Task: estimate the DFT (r2SCAN) result for neutral boron at an interstitial site (B_i) in ordered Mg1.5Zn0.5In (space group P-62m, #189) (36-atom supercell).
Answer: density of states within about 0.4 eV of the Fermi level 0.368 states/eV per atom